Calculated properties

Ti(CO₃)₂ (titanium(IV) carbonate) [P2₁/c] was studied in DFT-r2SCAN, where its E_f equals -1.97 eV per atom.
Li₂Ta₃N₅ [C2/m] was studied in DFT-r2SCAN, where its E_f equals -1.30 eV per atom.
Within DFT-r2SCAN, La₄SeS₂ [R3̄m] is found to have an E_f of -1.99 eV per atom.
Rh₁₆W₇SeO₄₈ [Fmmm] was studied in DFT-r2SCAN, where its E_f equals -1.43 eV per atom.
m-lanthanum orthovanadate was studied in DFT-r2SCAN, where its E_f equals -3.29 eV per atom.
Sc4AgZn3 [P4/mmm] was studied in DFT-r2SCAN, where its E_f equals -0.37 eV per atom.
Within DFT-r2SCAN, Mg₁₆Si₈C [Pm] (no spin) is found to have an E_f of -0.04 eV per atom.
Within DFT-r2SCAN, ScHf5N4 [C2/m] is found to have an E_f of -1.59 eV per atom.
Within r2SCAN+rVV10, Cs₃Hg₂MnCl₉ [P3̄m1] is found to have an E_f of -1.67 eV per atom.
Within DFT-r2SCAN, Ta4Ru [I4/m] is found to have an E_f of -0.26 eV per atom.
Within DFT-HSE06, V₃MoO₆ [C2] is found to have an E_f of -2.49 eV per atom.
AuSn₂P [R3̄m] was studied in DFT-r2SCAN, where its E_f equals -0.06 eV per atom.